First-principles data

According to DFT (r2SCAN), Zr4In2CO (P-3m1) has a number of 2p electrons per carbon atom in filled states of 3.2, a band center ε_2p − EF of occupied C states of -3.34 eV, a number of 2p electrons per oxygen atom in filled states of 4.8 and a band center ε_2p − EF of occupied O states of -7.52 eV.
According to DFT (r2SCAN), ZrTa2 (P63/mmc) has an elastic constant C11 of 201 GPa, an elastic constant C12 of 147 GPa, an elastic constant C13 of 127 GPa, an elastic constant C33 of 219 GPa and an elastic constant C44 of 23.9 GPa.
According to DFT (r2SCAN), Ca3MoO6 (R-3) has an electron DOS mass mde of 5.0 m0, a NC (300 K) of 2.8e+20 per cm³, an energy separation to the next conduction band of 0.08 eV, a mh* of 5.3 m0, a mdh* of 15 m0 and an effective density of states for holes at room temperature of 1.4e+21 per cm³.
At the r2SCAN+rVV10 level, C34H30N4O2 (P-1) shows an average volume of carbon atoms by Bader partitioning of 10.6 Å^3, an average volume of hydrogen atoms by Bader partitioning of 6.2 Å^3, an average volume of oxygen atoms by Bader partitioning of 17.5 Å^3 and an average volume of nitrogen atoms by Bader partitioning of 12.6 Å^3.